monoclinic HfO2(010) between Mo(110) electrodes, O atom (bonded to 4 Hf at 2.12 to 2.40 Å; 4.1 Å into the monoclinic HfO2(010) from the electrode's outer plane) in a stack by PBEsol ΔSCF on r2SCAN geometries (remark: atoms' shifts narrowly missed their lab check; one small model of the interface; the oxide's binding energies are probably too high) → core-level O 1s binding energy (from the Fermi level, calibrated to one measured line) 531.17 eV
pristine α-Al$_2$O$_3$(0001), surface O atom (bonded to 2 Al, and to C of the adsorbate; 0.3 Å above the adsorbate-free surface's top heavy atom) beside intact adsorbed hexafluoroacetylacetone (enol), 0.73 nm⁻² coverage by HSE06 ΔSCF on r2SCAN+rVV10 geometries (remark: its lab check passed, but had no case like this; at best metastable, as a reacted form is lower; a bond of the surface opens) → core-level O 1s binding energy (from the vacuum level of the adsorbate-free surface, calibrated to one measured line) 537.39 eV, core-level O 1s binding-energy shift (relative to the substrate's own line) 2.16 eV